Calculated properties

Formula  Symmetry  System  Functional  Remark  A_iso(¹¹⁵In) [MHz]  ¹¹⁵In dipolar hyperfine coupling T (A∥ = A_iso + 2T) [MHz]
bixbyite In2O3  Ia-3  complex formed by a gallium-on-indium substitution and a nitrogen-on-oxygen substitution, charge +3, spin 1, on the In site with 6 O at a mean 2.19 Å, about C1 symmetry, nucleus: In with 6 O at 2.09 to 2.44 Å, 3.3 Å from the atom with the most spin  HSE06  the ground state is unsure; the isotropic part lacks core polarization  12.4  3.11